transition-state theory on HSE06-D3(BJ)//r2SCAN+rVV10 run on Si(111), with one Cl on each top Si atom, etch step Cl2(g) → Cl (held as an anion, near the surface but with no covalent bond to it) + Cl (on its neighbour Si and a further Si), with the surface's Si-Si parted (the first reaction of Cl2 near the Si-Si back bond of (*Si)3SiCl), 1.15 nm² cell (remark: r2SCAN+rVV10 missed its lab check on barriers; another bond may react more easily) finished: log10(rate/s⁻¹) per free site, from the gas at 1 Torr and 25 °C = -25.5, log10(rate/s⁻¹) per free site, from the gas at 1 Torr and 250 °C = -13.5, log10(rate/s⁻¹) per free site, from the gas at 1 Torr and 600 °C = -6.9, common logarithm of the elementary-step rate constant in s⁻¹ at 25 °C, referenced to the adsorbed state = -18.3, common logarithm of the elementary-step rate constant in s⁻¹ at 250 °C, referenced to the adsorbed state = -5.5
transition-state theory on rev-vdW-DF2//r2SCAN+rVV10 run on amorphous SiO2 surface bearing 4.1 OH per square nanometer, etch step (*O)2Si(OH)2 + HCOOH(g) → (*O)Si(OCHO)(OH)2 + *OH (HCOOH breaking the Si-O back bond; once the site has reacted with 1 H2O), at the silicon atom originally bound to oxygen at 1.61, 1.63, 1.63 and 1.63 Å, with the 1.63 Å bond being cleaved, 1.45 nm² slab model (remark: r2SCAN+rVV10 missed its lab check on barriers; one patch of a glass that a learned potential made; one site of one small amorphous model; the surface is metastable, as it has a lower form) finished: log10(r/s⁻¹) for barrier crossing per vacant site from the gas at 1 Torr and 250 °C = -4.8, log10(r/s⁻¹) for barrier crossing per vacant site from the gas at 1 Torr and 600 °C = -2.5, decadic logarithm of the barrier-crossing rate constant in s⁻¹ from the adsorbed state at 25 °C = -9.8, decadic logarithm of the barrier-crossing rate constant in s⁻¹ from the adsorbed state at 250 °C = -0.4, decadic logarithm of the barrier-crossing rate constant in s⁻¹ from the adsorbed state at 600 °C = 4.7